DFT results

Compound & Symmetry & Theory & Eu 5d contribution to N(EF) in states per eV per Eu atom & Eu 4f contribution to N(EF) in states per eV per Eu atom & Bi 6s contribution to N(EF) in states per eV per Bi atom & Bi 6p contribution to N(EF) in states per eV per Bi atom & S 3p contribution to N(EF) in states per eV per S atom & F 2p contribution to N(EF) in states per eV per F atom \\
\hline
Eu3Bi2S4F4 & I4/mmm & r²SCAN+rVV10 & 0.024 & 4.12 & 0.006 & 0.55 & 0.059 & 0.032 \\